Task: estimate the GLLB-SC result for Ba2S3 (I41md, no. 109) ([001] axis strained uniaxially by +3%).
Answer: reciprocal of the direction-averaged inverse hole effective mass 1.472 m_e

Q: What does RPBE give for alpha-Si3N4 (P31c)?
A: The reciprocal of the direction-averaged inverse hole effective mass is 1.387 m_e.

Task: estimate the GGA-PBEsol result for CaMg2Sb2 (P-3m1).
Answer: reciprocal of the direction-averaged inverse hole effective mass 0.206 m_e

Q: What does GGA-PBEsol give for ordered Sn0.5Ge1.5SiN4 (Pm, no. 6) (biaxially strained by +2% in the (001) plane) (remark: doubtful)?
A: The reciprocal of the direction-averaged inverse hole effective mass is 1.487 m_e.

Q: What does DFT-LDA give for HInO2 (Pmn21)?
A: The reciprocal of the direction-averaged inverse hole effective mass is 0.964 m_e.

Q: What does DFT-LDA give for alpha-Ga2O3 (R-3c) (-1% uniaxial strain along [0001])?
A: The reciprocal of the direction-averaged inverse hole effective mass is 1.385 m_e.

Q: What does LAK give for ordered InP0.25As0.75 (Cm, no. 8)?
A: The reciprocal of the direction-averaged inverse hole effective mass is 0.108 m_e.

Q: What does SCAN give for SnSi6Ge7 (R3, no. 146) (+1.6% biaxial strain parallel to (0001), zero out-of-plane strain)?
A: The reciprocal of the direction-averaged inverse hole effective mass is 0.133 m_e.

Task: estimate the GGA-PBEsol result for Sr2ZnWO6 (P21/c) (-0.75% uniaxial strain along [010]) (remark: doubtful).
Answer: reciprocal of the direction-averaged inverse hole effective mass 0.817 m_e

Task: estimate the rev-vdW-DF2 result for Ba2ScNbO6 (Pmm2) (+2.4% biaxial strain in the (010) plane).
Answer: reciprocal of the direction-averaged inverse hole effective mass 1.821 m_e

Task: estimate the GLLB-SC result for MgZnSSe (R3m).
Answer: reciprocal of the direction-averaged inverse hole effective mass 0.380 m_e

Q: What does rSCAN give for titania (P42/nmc, no. 137) (external pressure of 8 GPa) (remark: doubtful)?
A: The reciprocal of the direction-averaged inverse hole effective mass is 1.131 m_e.
When TiO2 (anatase, I41/amd) at ambient pressure is measured, the hole mass is 0.8 m_e (298 K).